DFT results

Task: estimate the B3LYP-D4/C-PCM result for the first intermediate in the aqueous cleavage of the Ge-Ge bond of GeH2(GeH3)-GeH3 (a cluster model of germanium) by F⁻ with NH4⁺ (3 further explicit waters, etchant at 1 mol/L, its parts already together, direct path with no adduct; at this point: with the bond broken and a new group on the center).
Answer: Ge-Ge distance (bond to the leaving group) 3.570 Å, Ge-F distance (new bond) 1.891 Å and angle between the new bond and the bond to the leaving group 160 degrees

Q: What does B3LYP-D4/C-PCM give for Ge(GeH3)3-GeH3(aq) (reactant, before attack at the bond written as a dash)?
A: The Ge-Ge distance (bond to the leaving group) is 2.438 Å.

Task: estimate the B3LYP-D4/C-PCM result for the third intermediate in the aqueous cleavage of the Ge-Ge bond of Ge(GeH3)F2-GeH3 (a cluster model of germanium) by F⁻ (3 further explicit waters, etchant at 1 mol/L, associative path; at this point: with the bond broken and a new group on the center).
Answer: Ge-Ge distance (bond to the leaving group) 4.465 Å, Ge-O distance (new bond) 2.087 Å and angle between the new bond and the bond to the leaving group 44 degrees

Q: What does B3LYP-D4/C-PCM give for the intermediate in the aqueous cleavage of the Ge-Ge bond of GeH3-GeH3 (a cluster model of germanium) by HF2⁻ (3 further explicit waters, etchant at 1 mol/L, direct path with no adduct; at this point: with the bond broken and a new group on the center)?
A: The Ge-Ge distance (bond to the leaving group) is 3.482 Å, the Ge-F distance (new bond) is 1.887 Å and the angle between the new bond and the bond to the leaving group is 159 degrees.

Q: What does B3LYP-D4/C-PCM give for the first transition state in the aqueous cleavage of the Ge-Ge bond of Ge(GeH3)(OH)2-GeH3 (a cluster model of germanium) by water (helped by HF) (3 further explicit waters, etchant at 1 mol/L, direct path with no adduct; at this point: Ge-O forms, Ge-Ge breaks and 3 H transfers)?
A: The Ge-Ge distance (bond to the leaving group) is 3.365 Å, the magnitude of the imaginary frequency is 80 cm-1, the Ge-O distance (forming bond) is 1.832 Å and the angle between the forming bond and the bond to the leaving group is 167 degrees.

Task: estimate the B3LYP-D4/C-PCM result for the second transition state in the aqueous cleavage of the Ge-Ge bond of Ge(GeH3)(OH)2-GeH3 (a cluster model of germanium) by HF2⁻ (3 further explicit waters, etchant at 1 mol/L, associative path; at this point: Ge-Ge breaks and H transfer).
Answer: Ge-Ge distance (bond to the leaving group) 3.135 Å and magnitude of the imaginary frequency 92 cm-1

Task: estimate the B3LYP-D4/C-PCM result for the second intermediate in the aqueous cleavage of the Ge-Ge bond of GeH(GeH3)2-GeH3 (a cluster model of germanium) by water (3 further explicit waters, in pure water, direct path with no adduct; at this point: with the bond broken and a new group on the center).
Answer: Ge-Ge distance (bond to the leaving group) 4.361 Å, Ge-O distance (new bond) 1.915 Å and angle between the new bond and the bond to the leaving group 41 degrees

Q: What does B3LYP-D4/C-PCM give for the first transition state in the aqueous cleavage of the Ge-Ge bond of Ge(OGeH3)3-GeH3 (a cluster model of germanium under its native oxide) by water (3 further explicit waters, in pure water, associative path; at this point: Ge-O forms and 2 H transfers)?
A: The Ge-Ge distance (bond to the leaving group) is 2.441 Å, the magnitude of the imaginary frequency is 741 cm-1, the Ge-O distance (forming bond) is 2.019 Å and the angle between the forming bond and the bond to the leaving group is 92 degrees.

Task: estimate the B3LYP-D4/C-PCM result for the transition state in the aqueous cleavage of the Ge-Ge bond of GeH2(GeH3)-GeH3 (a cluster model of germanium) by HF (3 further explicit waters, etchant at 1 mol/L, direct path with no adduct; at this point: Ge-F forms, Ge-Ge breaks and 4 H transfers).
Answer: Ge-Ge distance (bond to the leaving group) 3.391 Å, magnitude of the imaginary frequency 612 cm-1, Ge-F distance (forming bond) 1.862 Å and angle between the forming bond and the bond to the leaving group 174 degrees

Task: estimate the B3LYP-D4/C-PCM result for the second transition state in the aqueous cleavage of the Ge-Ge bond of GeH(GeH3)F-GeH3 (a cluster model of germanium) by water (3 further explicit waters, in pure water, associative path; at this point: Ge-Ge breaks and H transfer).
Answer: Ge-Ge distance (bond to the leaving group) 3.365 Å and magnitude of the imaginary frequency 323 cm-1

Q: What does B3LYP-D4/C-PCM give for the transition state in the aqueous cleavage of the Ge-Ge bond of GeH3-GeH3 (a cluster model of germanium) by HF (3 further explicit waters, etchant at 1 mol/L, direct path with no adduct; at this point: Ge-F forms, Ge-Ge breaks and 4 H transfers)?
A: The Ge-Ge distance (bond to the leaving group) is 3.451 Å, the magnitude of the imaginary frequency is 517 cm-1, the Ge-F distance (forming bond) is 1.843 Å and the angle between the forming bond and the bond to the leaving group is 176 degrees.

Task: estimate the B3LYP-D4/C-PCM result for the second transition state in the aqueous oxidation of the Ge-Ge bond of Ge(GeH3)(OH)2-GeH3 (a cluster model of germanium) by ClO⁻ (3 further explicit waters, etchant at 1 mol/L, multistep oxidation; at this point: Ge-O forms, Ge-Ge breaks and O-Cl breaks).
Answer: Ge-Ge distance (bond to the leaving group) 2.573 Å and magnitude of the imaginary frequency 389 cm-1